Computed values

* monoclinic InGa4P3NSb (space group No. 8): DFT (PBEsol) (remark: doubtful: the cell and its end members may not have kept one structure) energy of mixing from InGa4P4Sb and InGa4N4Sb in the Imm2 structure 73.80 meV/atom
* tetragonal HfTiCoIn(110) surface (space group No. 99), 8.4-Å-thick slab: r2SCAN meta-GGA (remark: doubtful) work function 4.23 eV
* Mg3Y3PtPd2 (space group P-62m), (10-10) surface, 12.6 Å film: MS-PBEl (remark: doubtful: it includes the strain energy of another functional's geometry) surface energy 1.19 J/m²
* monoclinic PbGe3O8 (space group No. 3): SCAN (remark: doubtful) hole mass (harmonic mean over directions) 2.391 m_e
* In4PAsSb2 (space group P-4m2): N12-SX calculated widest gap near the Fermi level 0.293 eV, calculated gap between filled and empty levels 0.293 eV
* Zr5Ga4 (space group P63/mcm), Ta substituting for Zr (14-fold site), 1 in 20: r2SCAN meta-GGA substitution energy 0.54 eV
* Chevrel phase CaMo6S8: r2SCAN meta-GGA density of states within about 0.4 eV of the Fermi level 0.515 states/eV per atom
* rhombohedral YHfN2 (space group No. 166): SevenNet-0 (machine-learned potential) lowest optical phonon at the zone centre (negative if imaginary) 112.4 cm⁻¹
* monoclinic Zn8SSe7 (space group No. 8), neutral selenium vacancy (site 5 of 5), supercell size: 32 atoms, reference: pure elements: HSE06 hybrid DFT formation energy 3.84 eV
* cubic Sn2F3Cl (space group No. 198), neutral chlorine vacancy, supercell size: 24 atoms, reference: pure elements: MACE-MPA-0 (machine-learned potential) formation energy 2.13 eV
* rhombohedral Rb2CdSnCl6(10-10) surface (space group No. 148), 4.4-Å-thick slab: HSE06 hybrid DFT calculated band gap 4.81 eV
* monoclinic Mo2Ge3 (space group No. 12): MACE-MPA-0 (machine-learned potential) bulk modulus 136 GPa
* cubic Fe7InN2 (space group No. 225), substitutional phosphorus on the nitrogen site, on 1 of 8 sublattice sites: r2SCAN meta-GGA substitution energy 1.59 eV
* trirutile-type nickel tantalate: PBEsol+DMFT calculated band gap 3.64 eV
* triclinic Zr2BrCl3I4 (space group No. 1): HSE06+D3 mean distance from Cl to its nearest neighbour 2.322 Å
* tetragonal ZrTi3Fe4 (space group No. 123), neutral interstitial hydrogen, 32-atom host supercell: optPBE-vdW density of states within about 0.4 eV of the Fermi level 0.618 states/eV per atom, spin polarisation near the Fermi level 4.52 %, net spin moment of the cell 0.583 μB, largest spin moment on one atom 0.274 μB
* wurtzite InP (space group P63mc), Al substituting for In, 1 in 24: DFT (PBEsol) substitution energy -0.67 eV
* hexagonal MgZrAl(10-10) surface (space group No. 189), 6.8-Å-thick slab: r²SCAN+rVV10 density of states within about 0.2 eV of the Fermi level 1.008 states/eV per atom
* cubic Mn3SnN (space group No. 221), substitutional sulfur on the nitrogen site, on 1 of 7 sublattice sites: HSE06 hybrid DFT net spin moment of the cell 67.02 μB, largest spin moment on one atom 3.093 μB
* CrPSe4 (space group P-1), neutral Se vacancy (site 2 of 4), 36-atom cell: r²SCAN+rVV10 mean outward shift of the defect site's first shell of neighbours 0.198 Å, largest shift of a host atom 1.154 Å
* tetragonal CaCo2As2(101) surface (space group No. 139), 11.0-Å-thick slab: vdW-DF-cx work function 4.65 eV
* triclinic Si4SeS3 (space group No. 1): r²SCAN+rVV10 formation energy -0.48 eV per atom
* rhombohedral BeCd4SSe4(11-20) surface (space group No. 160), 4.1-Å-thick slab: r2SCAN meta-GGA ionization potential 6.21 eV
* tetragonal BaGe2P2 (space group No. 105): HSE06 hybrid DFT calculated widest gap near the Fermi level 1.244 eV, calculated gap between filled and empty levels 1.244 eV
* Mg5YAg6 (space group P2/m), (001) surface, 21.3 Å film: DFT (PBEsol) density of states within about 0.2 eV of the Fermi level 0.391 states/eV per atom
* monoclinic Hf2Se3(010) surface (space group No. 15), 11.1-Å-thick slab: r2SCAN meta-GGA surface energy 0.63 J/m²
* monoclinic Ta5NbRu6 (space group No. 12), neutral tantalum vacancy (site 1 of 3), 24-atom host supercell: mBEEF density of states within about 0.4 eV of the Fermi level 0.699 states/eV per atom
* MoRu2, (0001)-cut slab, ~13 Å thick, outermost Ru replaced by Fe: WC density of states within about 0.2 eV of the Fermi level 1.417 states/eV per atom, spin polarisation near the Fermi level -47.17 %, largest spin moment on one atom 2.542 μB
* HfNbV2C4 (space group R3m): HSE06 hybrid DFT density of states within about 0.4 eV of the Fermi level 0.273 states/eV per atom
* tetragonal CaNb2Ir2 (space group No. 139), substitutional tantalum on the niobium site, on 1 of 10 sublattice sites: r2SCAN meta-GGA density of states within about 0.4 eV of the Fermi level 0.491 states/eV per atom
* tetragonal CuIrIn4 (space group No. 123): HSE06 hybrid DFT volume 21.3 Å³ per atom
* orthorhombic Co3PdNi (space group No. 63): DFT (PBEsol) volume 11.4 Å³ per atom